Computed values

evGW0@r2SCAN run on Mg₂Cd₂S₃Se in Pmm2, no. 25 finished: calculated band gap E_g = 3.30 eV
PBEsol run on MoS₃ in Imma, no. 74, +1% biaxial strain in the (001) plane finished: lowest optical phonon frequency at Γ (imaginary shown as negative) = -116.2 cm-1
HSE06 run on zinc-blende MgSe, +2.4% biaxial strain in the (001) plane finished: calculated band gap E_g = 3.47 eV; vs expt.: unstrained MgSe (zinc blende, F-43m): band gap 4.05 eV (300 K)
HSE06 run on Al₂MgO₄ spinel in Fd-3m, no. 227, +2% uniaxial strain along [110], other dimensions held finished: calculated smallest valence-to-conduction band gap at the same k-point = 6.898 eV